When La substituting for Hf in HfCl2Br2 (space group P2/c) (1 in 6) is calculated with HSE06+D3(BJ), the substitution energy is 0.28 eV.